First-principles data

- orthorhombic Fe2Pt3Ni3 (space group Pmmm): DFT (PBEsol) density of electronic states g(E) within roughly 0.2 eV on either side of the Fermi level 0.826 states/eV per atom, spin polarization around the Fermi energy -50.72 %, largest on-site spin moment 3.097 μB
- monoclinic PdNi3Ge2Si2 (space group Pm): LAK density of electronic states g(E) within roughly 0.2 eV on either side of the Fermi level 0.275 states/eV per atom